DFT results

PBEsol+DMFT predicts that the (010) surface of BaPd2SnSb (space group P21/m) (7.0 Å film) has a maximum PM-phase persistent d-shell moment of 0.026 μ_B, an instantaneous d-shell moment (maximum over sites) of 0.669 μ_B and a quasiparticle mass enhancement of 1.010.